{"compound": "Ne", "space_group": "P63/mmc", "system": "at 1.5 GPa", "method": "PBE0", "theoretical electronic band gap [eV]": 15.75, "measured": "Ne (solid, Fm-3m) at ambient pressure: band gap = 21.4 eV (single crystal)"}